Calculated properties

Compound & Space group & Method & Volume [Å³ per atom] \\
\hline
InGa$_2$N$_2$Sb & P3m1, no. 156 & PET-MAD-S 1.6 (machine-learned potential) & 17.2 \\